Calculated properties

compound  space group  system  method  remark  result
Ca7NbSi4O17F  Pc  O on F's site  r²SCAN with HSE06 band edges  -  ZPL energy for electron capture by the 0 charge state 3.89 eV; Franck–Condon relaxation energy on electron trapping by the 0 charge state 1.46 eV; average phonon energy for electron capture in charge state 0 51 meV; emission peak energy for radiative electron capture in charge state 0 2.43 eV; FWHM at 300 K of the luminescence from electron capture by a centre of charge 0 0.74 eV
anatase TiO2  I41/amd  interstitial Si  DD-RSH-CAM  -  ZPL (h⁺ capture at q = +3) 4.39 eV; ΔE_b (classical, nonradiative hole capture, q = +3) 1.91 eV; emission peak energy for radiative hole capture in charge state +3 3.12 eV
DyNbO4 (dysprosium niobate)  I41/a  vanadium atom occupying a Nb lattice site  r²SCAN with HSE06 band edges  further charges may be stable  ZPL (h⁺ capture at q = -1) 3.91 eV; ΔE_b (classical, nonradiative hole capture, q = -1) 1.85 eV; emission peak energy for radiative hole capture in charge state -1 2.83 eV
Ga3AlN4  Cm  interstitial Ga  r²SCAN with HSE06 band edges  -  ZPL (h⁺ capture at q = +1) 2.37 eV; lattice reorganization energy λ (h⁺ capture, initial q = +1) 0.71 eV; ⟨ħω⟩ (h⁺ capture, initial q = +1) 71 meV; lower limit on the Huang–Rhys factor for hole capture by a center of charge +1 9.9; ΔE_b (classical, nonradiative hole capture, q = +1) 0.98 eV; emission peak energy for radiative hole capture in charge state +1 1.66 eV
K2TeO3 (potassium tellurite)  P-3  vanadium atom occupying a Te lattice site  r²SCAN with HSE06 band edges  -  ZPL (h⁺ capture at q = -1) 2.69 eV; lattice reorganization energy λ (h⁺ capture, initial q = -1) 0.97 eV; ⟨ħω⟩ (h⁺ capture, initial q = -1) 45 meV; ΔE_b (classical, nonradiative hole capture, q = -1) 0.76 eV; emission peak energy for radiative hole capture in charge state -1 1.72 eV; FWHM at 300 K of the luminescence from hole capture by a centre of charge -1 0.59 eV
pucherite (bismuth vanadate)  -  antisite vanadium on the Bi sublattice  r²SCAN with HSE06 band edges  further charges may be stable  ZPL energy for electron capture by the +2 charge state 2.05 eV; Franck–Condon relaxation energy on electron trapping by the +2 charge state 1.01 eV; average phonon energy for electron capture in charge state +2 72 meV; classical CC-diagram barrier to nonradiative electron trapping by a defect of charge +2 0.27 eV; emission peak energy for radiative electron capture in charge state +2 1.04 eV; FWHM at 300 K of the luminescence from electron capture by a centre of charge +2 0.68 eV
zinc-blende GeSi  F-43m  S on Ge's site  DD-RSH-CAM  further charges may be stable  ZPL (h⁺ capture at q = 0) 0.64 eV; lattice reorganization energy λ (h⁺ capture, initial q = 0) 0.08 eV; emission peak energy for radiative hole capture in charge state 0 0.56 eV; FWHM at 300 K of the luminescence from hole capture by a centre of charge 0 0.15 eV
Mg2PN3  Cmc21  Sc on Mg's site  r²SCAN with HSE06 band edges  -  ZPL (h⁺ capture at q = 0) 4.00 eV; lattice reorganization energy λ (h⁺ capture, initial q = 0) 0.83 eV; ⟨ħω⟩ (h⁺ capture, initial q = 0) 80 meV; emission peak energy for radiative hole capture in charge state 0 3.17 eV
Hf2(CN2)N2  P-3m1  Nb atom occupying a Hf lattice site  r²SCAN with HSE06 band edges  -  ZPL (h⁺ capture at q = 0) 2.86 eV; lattice reorganization energy λ (h⁺ capture, initial q = 0) 0.53 eV; ⟨ħω⟩ (h⁺ capture, initial q = 0) 82 meV; emission peak energy for radiative hole capture in charge state 0 2.33 eV; FWHM at 300 K of the luminescence from hole capture by a centre of charge 0 0.51 eV
AlSb (aluminum antimonide)  -  antisite Sb on the Al sublattice  DD-RSH-CAM  -  ZPL (h⁺ capture at q = 0) 0.99 eV; lattice reorganization energy λ (h⁺ capture, initial q = 0) 0.15 eV; ⟨ħω⟩ (h⁺ capture, initial q = 0) 29 meV; emission peak energy for radiative hole capture in charge state 0 0.85 eV; FWHM at 300 K of the luminescence from hole capture by a centre of charge 0 0.21 eV
Zn2SeS  R3m  interstitial Se  r²SCAN with HSE06 band edges  -  ZPL energy for electron capture by the +1 charge state 2.34 eV; Franck–Condon relaxation energy on electron trapping by the +1 charge state 0.34 eV; average phonon energy for electron capture in charge state +1 28 meV; emission peak energy for radiative electron capture in charge state +1 2.00 eV; FWHM at 300 K of the luminescence from electron capture by a centre of charge +1 0.33 eV
bixbyite In2O3  Ia-3  Ba on In's site, site 8a at 0 0 0  r²SCAN with HSE06 band edges  -  ZPL energy for electron capture by the 0 charge state 1.58 eV; Franck–Condon relaxation energy on electron trapping by the 0 charge state 0.87 eV; average phonon energy for electron capture in charge state 0 50 meV; lower bound on the Huang–Rhys factor S for electron capture in charge state 0 17.6; classical CC-diagram barrier to nonradiative electron trapping by a defect of charge 0 0.14 eV; emission peak energy for radiative electron capture in charge state 0 0.70 eV
M-terbium tantalate  -  W atom occupying a Ta lattice site  r²SCAN with HSE06 band edges  further charges may be stable  ZPL (h⁺ capture at q = 0) 4.02 eV; lattice reorganization energy λ (h⁺ capture, initial q = 0) 0.97 eV; ⟨ħω⟩ (h⁺ capture, initial q = 0) 83 meV; lower limit on the Huang–Rhys factor for hole capture by a center of charge 0 11.7; ΔE_b (classical, nonradiative hole capture, q = 0) 2.39 eV; emission peak energy for radiative hole capture in charge state 0 3.04 eV
Ba3CdTa2O9 (barium cadmium tantalate)  P-3m1  W atom occupying a Ta lattice site  r²SCAN with HSE06 band edges  further charges may be stable  ZPL (h⁺ capture at q = 0) 4.02 eV; lattice reorganization energy λ (h⁺ capture, initial q = 0) 0.94 eV; ⟨ħω⟩ (h⁺ capture, initial q = 0) 80 meV; lower limit on the Huang–Rhys factor for hole capture by a center of charge 0 11.7; ΔE_b (classical, nonradiative hole capture, q = 0) 2.54 eV; emission peak energy for radiative hole capture in charge state 0 3.08 eV
CsAgO  I4/mmm  interstitial Ag  r²SCAN+rVV10 with HSE06 band edges  -  ZPL energy for electron capture by the +1 charge state 2.01 eV; Franck–Condon relaxation energy on electron trapping by the +1 charge state 0.31 eV; average phonon energy for electron capture in charge state +1 30 meV; emission peak energy for radiative electron capture in charge state +1 1.70 eV; FWHM at 300 K of the luminescence from electron capture by a centre of charge +1 0.32 eV
ZnInGaO4 (indium gallium zinc oxide)  R3m  W atom occupying a Ga lattice site  r²SCAN with HSE06 band edges  further charges may be stable  ZPL (h⁺ capture at q = +2) 2.27 eV; emission peak energy for radiative hole capture in charge state +2 1.32 eV
B1 lead telluride  -  antisite Te on the Pb sublattice  HSE06  further charges may be stable  ZPL energy for electron capture by the +2 charge state 0.60 eV
layered lithium niobite  -  F atom occupying an O lattice site  r²SCAN with HSE06 band edges  further charges may be stable  ZPL (h⁺ capture at q = 0) 1.45 eV; ΔE_b (classical, nonradiative hole capture, q = 0) 0.25 eV; emission peak energy for radiative hole capture in charge state 0 0.81 eV
HfSnSi2O7  C2  V on Hf's site  r²SCAN with HSE06 band edges  -  ZPL (h⁺ capture at q = -2) 2.45 eV; lattice reorganization energy λ (h⁺ capture, initial q = -2) 1.08 eV; ⟨ħω⟩ (h⁺ capture, initial q = -2) 75 meV; lower limit on the Huang–Rhys factor for hole capture by a center of charge -2 14.5; ΔE_b (classical, nonradiative hole capture, q = -2) 0.43 eV; emission peak energy for radiative hole capture in charge state -2 1.36 eV
ordered GaAs0.875P0.125  F-43m  interstitial As  r²SCAN with HSE06 band edges  -  ZPL (h⁺ capture at q = -1) 0.94 eV; lattice reorganization energy λ (h⁺ capture, initial q = -1) 0.23 eV; ⟨ħω⟩ (h⁺ capture, initial q = -1) 25 meV; emission peak energy for radiative hole capture in charge state -1 0.70 eV; FWHM at 300 K of the luminescence from hole capture by a centre of charge -1 0.27 eV
diamond cubic Si  Fd-3m  Cd on Si's site  HSE06  -  ZPL energy for electron capture by the 0 charge state 0.60 eV; Franck–Condon relaxation energy on electron trapping by the 0 charge state 0.15 eV; average phonon energy for electron capture in charge state 0 46 meV; emission peak energy for radiative electron capture in charge state 0 0.45 eV; FWHM at 300 K of the luminescence from electron capture by a centre of charge 0 0.23 eV
Hf3SiO8  I-42m  Mn on Hf's site, site 4d at 0 0.5 0.25  r²SCAN with HSE06 band edges  -  ZPL (h⁺ capture at q = -2) 3.31 eV; lattice reorganization energy λ (h⁺ capture, initial q = -2) 1.36 eV; ⟨ħω⟩ (h⁺ capture, initial q = -2) 57 meV; ΔE_b (classical, nonradiative hole capture, q = -2) 0.70 eV; emission peak energy for radiative hole capture in charge state -2 1.95 eV; FWHM at 300 K of the luminescence from hole capture by a centre of charge -2 0.73 eV
Ba2P2TeO9  P-1  Te on Ba's site, site 2i at 0.37 0.81 0.42  r²SCAN with HSE06 band edges  -  ZPL (h⁺ capture at q = +1) 2.59 eV
Hf3O3N2  Cm  Nb atom occupying a Hf lattice site, crystallographic site 2a located at 0.73, 0, 0.88  r²SCAN with HSE06 band edges  further charges may be stable  ZPL (h⁺ capture at q = 0) 3.34 eV; lattice reorganization energy λ (h⁺ capture, initial q = 0) 0.76 eV; ⟨ħω⟩ (h⁺ capture, initial q = 0) 77 meV; lower limit on the Huang–Rhys factor for hole capture by a center of charge 0 9.9; ΔE_b (classical, nonradiative hole capture, q = 0) 2.18 eV; emission peak energy for radiative hole capture in charge state 0 2.58 eV
MgSeO4 (magnesium selenate)  Pnma  O-site vacancy, 4c site (0.12, 0.25, 0.79)  r²SCAN with HSE06 band edges  further charges may be stable  ZPL energy for electron capture by the +1 charge state 4.04 eV; Franck–Condon relaxation energy on electron trapping by the +1 charge state 1.06 eV; average phonon energy for electron capture in charge state +1 68 meV; lower bound on the Huang–Rhys factor S for electron capture in charge state +1 15.6; classical CC-diagram barrier to nonradiative electron trapping by a defect of charge +1 2.11 eV; emission peak energy for radiative electron capture in charge state +1 2.99 eV
K3NaTh2O6  C2/c  vanadium atom occupying a Th lattice site, site multiplicity 4, Wyckoff letter e, coordinates 0 0.25 0.25  r²SCAN with HSE06 band edges  -  ZPL (h⁺ capture at q = 0) 2.67 eV; lattice reorganization energy λ (h⁺ capture, initial q = 0) 1.07 eV; ⟨ħω⟩ (h⁺ capture, initial q = 0) 55 meV; lower limit on the Huang–Rhys factor for hole capture by a center of charge 0 19.5; ΔE_b (classical, nonradiative hole capture, q = 0) 0.60 eV; emission peak energy for radiative hole capture in charge state 0 1.60 eV
Y(SeO3)F  P21/m  O on F's site  r²SCAN with HSE06 band edges  -  ZPL energy for electron capture by the 0 charge state 3.95 eV
weberite-type Y3TaO7  C2221  W atom occupying a Ta lattice site  r²SCAN with HSE06 band edges  further charges may be stable  ZPL (h⁺ capture at q = 0) 3.51 eV; lattice reorganization energy λ (h⁺ capture, initial q = 0) 1.04 eV; ⟨ħω⟩ (h⁺ capture, initial q = 0) 75 meV; lower limit on the Huang–Rhys factor for hole capture by a center of charge 0 13.8; ΔE_b (classical, nonradiative hole capture, q = 0) 1.46 eV; emission peak energy for radiative hole capture in charge state 0 2.47 eV
ordered AlSb0.75As0.25  P-43m  antisite As on the Al sublattice  DD-RSH-CAM  -  ZPL energy for electron capture by the +1 charge state 0.77 eV; Franck–Condon relaxation energy on electron trapping by the +1 charge state 0.12 eV; average phonon energy for electron capture in charge state +1 27 meV; emission peak energy for radiative electron capture in charge state +1 0.64 eV; FWHM at 300 K of the luminescence from electron capture by a centre of charge +1 0.20 eV
BaY2Si2O7F2  P-1  vanadium atom occupying an Y lattice site, site multiplicity 2, Wyckoff letter i, coordinates 0.17, 0.2, 0.62  r²SCAN with HSE06 band edges  -  ZPL (h⁺ capture at q = -1) 4.12 eV; lattice reorganization energy λ (h⁺ capture, initial q = -1) 1.22 eV; ⟨ħω⟩ (h⁺ capture, initial q = -1) 69 meV; lower limit on the Huang–Rhys factor for hole capture by a center of charge -1 17.6; ΔE_b (classical, nonradiative hole capture, q = -1) 1.72 eV; emission peak energy for radiative hole capture in charge state -1 2.90 eV
Bi7Ta3O18  P1  interstitial O  r²SCAN with HSE06 band edges  further charges may be stable  ZPL energy for electron capture by the -1 charge state 2.78 eV; Franck–Condon relaxation energy on electron trapping by the -1 charge state 1.24 eV; average phonon energy for electron capture in charge state -1 54 meV; lower bound on the Huang–Rhys factor S for electron capture in charge state -1 23.0; classical CC-diagram barrier to nonradiative electron trapping by a defect of charge -1 0.48 eV; emission peak energy for radiative electron capture in charge state -1 1.54 eV
pectolite (NaCa2Si3O8(OH))  -  interstitial O  r²SCAN with HSE06 band edges  -  ZPL energy for electron capture by the -1 charge state 3.67 eV; Franck–Condon relaxation energy on electron trapping by the -1 charge state 2.46 eV; average phonon energy for electron capture in charge state -1 89 meV; lower bound on the Huang–Rhys factor S for electron capture in charge state -1 27.6; classical CC-diagram barrier to nonradiative electron trapping by a defect of charge -1 0.15 eV; emission peak energy for radiative electron capture in charge state -1 1.21 eV